First-principles data

Q: What does RPBE//rev-vdW-DF2 give for the elementary step *NiI → *Ni + *I on the Al-terminated (10-11) surface of Ni2Al3 (remark: this method puts whole depositions too far uphill)?
A: The energy change of the surface reaction, each species adsorbed on its own is 0.24 eV.